DFT results

At the DFT-r2SCAN level, BaSn₃ (P6₃/mmc, #194) shows a dimensionless electron–phonon coupling (EPC) strength λ of 0.77, a partial λ of the lowest three phonon branches relative to λ_tot of 37 %, a Tc of 2.6 K, a Tc (anisotropic) of 2.8 K, a superconducting transition temperature from the McMillan formula of 2.8 K and a superconducting transition temperature from the Allen–Dynes formula of 3.0 K.
At the PBEsol + spin-orbit coupling level, A15 IrNb₃ shows a dimensionless electron–phonon coupling (EPC) strength λ of 0.74, a partial λ of the lowest three phonon branches relative to λ_tot of 10 %, a Tc of 6.4 K, a Tc (anisotropic) of 7.4 K, a superconducting transition temperature from the McMillan formula of 6.7 K and a superconducting transition temperature from the Allen–Dynes formula of 6.9 K. In experiments on IrNb3 (Pm-3n), the superconducting temperature is 1.9 K (A15).
At the DFT-r2SCAN level, Ca₂Ni₂Zn₃ (C2/m, #12) shows a dimensionless electron–phonon coupling (EPC) strength λ of 0.33, a partial λ of the lowest three phonon branches relative to λ_tot of 31 %, a Tc of 0.00 K, a Tc (anisotropic) of 0.00 K, an electronic specific heat coefficient γ including electron-phonon enhancement of 12 mJ/(K² mol of formula units) and a density of states at the Fermi level for both spins of 0.52 per eV per atom.
According to DFT-PBEsol, L10 CoNi (P4/mmm) has an electron-phonon mass enhancement parameter λ of minority-spin carriers of 0.42 and a transport EPC parameter in the minority spin channel of 0.50.
According to DFT-r2SCAN, C₃Nb₂Ti₂ (C2/m, #12) has a dimensionless electron–phonon coupling (EPC) strength λ of 0.32, a partial λ of the lowest three phonon branches relative to λ_tot of 33 %, a Tc of 0.00 K, a Tc (anisotropic) of 0.12 K, an electronic specific heat coefficient γ including electron-phonon enhancement of 6.9 mJ/(K² mol of formula units) and a density of states at the Fermi level for both spins of 0.32 per eV per atom.
According to DFT-r2SCAN, Nb₃RuTi₂ (P6₃/mmc, #194) has a dimensionless electron–phonon coupling (EPC) strength λ of 0.37, a partial λ of the lowest three phonon branches relative to λ_tot of 13 %, a Tc of 0.16 K, a Tc (anisotropic) of 0.31 K, a superconducting transition temperature from the McMillan formula of 0.18 K and a superconducting transition temperature from the Allen–Dynes formula of 0.19 K.
According to DFT-r2SCAN, Ti4C3N (R-3m) has a dimensionless electron–phonon coupling (EPC) strength λ of 0.25, a partial λ of the lowest three phonon branches relative to λ_tot of 18 %, a Tc of 0.00 K, a Tc (anisotropic) of 0.00 K, an electronic specific heat coefficient γ including electron-phonon enhancement of 3.9 mJ/(K² mol of formula units) and a density of states at the Fermi level for both spins of 0.16 per eV per atom.
At the PBEsol + spin-orbit coupling level, PtAuAl4 (P4/mmm) shows a dimensionless electron–phonon coupling (EPC) strength λ of 0.37, a partial λ of the lowest three phonon branches relative to λ_tot of 35 %, a Tc of 0.14 K, a Tc (anisotropic) of 0.14 K, a superconducting transition temperature from the McMillan formula of 0.19 K and a superconducting transition temperature from the Allen–Dynes formula of 0.19 K.
At the DFT-PBEsol level, AlFe₃ (Immm, #71) shows an electron-phonon mass enhancement parameter λ of minority-spin carriers of 0.74 and a transport EPC parameter in the minority spin channel of 0.74.
According to DFT-r2SCAN, ErInNi (P6̄2m, #189) has a dimensionless electron–phonon coupling (EPC) strength λ of 0.55, a partial λ of the lowest three phonon branches relative to λ_tot of 28 %, a superconducting Tc without 4f moments of 1.2 K, a Tc (anisotropic gap, no 4f moments) of 1.3 K, a superconducting transition temperature from the McMillan equation without 4f moments of 1.4 K and a Tc (Allen-Dynes, no 4f moments) of 1.4 K.
At the DFT-r2SCAN level, Ca₂MgPd₂ (Immm, #71) shows a dimensionless electron–phonon coupling (EPC) strength λ of 0.17, a partial λ of the lowest three phonon branches relative to λ_tot of 33 %, a Tc of 0.00 K, a Tc (anisotropic) of 0.00 K, an electronic specific heat coefficient γ including electron-phonon enhancement of 5.7 mJ/(K² mol of formula units) and a density of states at the Fermi level for both spins of 0.41 per eV per atom.
At the PBEsol + spin-orbit coupling level, Sc2Ir5P2 (P4/mmm) shows a dimensionless electron–phonon coupling (EPC) strength λ of 0.24, a partial λ of the lowest three phonon branches relative to λ_tot of 14 %, a Tc of 0.00 K, a Tc (anisotropic) of 0.00 K, an electronic specific heat coefficient γ including electron-phonon enhancement of 9.5 mJ/(K² mol of formula units) and a density of states at the Fermi level for both spins of 0.36 per eV per atom.